Simulation summary

| Formula | Space group | Functional | Result |
|---|---|---|---|
| HfSnO$_{3}$ | R-3 | HSE06 | formation energy from the elements -2.6 eV/atom |
| tetragonal TlInSe2 | I4/mcm | r2SCAN+rVV10 | frequency of the softest optical mode at the Brillouin-zone center 21 1/cm; maximum zone-center phonon frequency with LO-TO splitting 235 1/cm |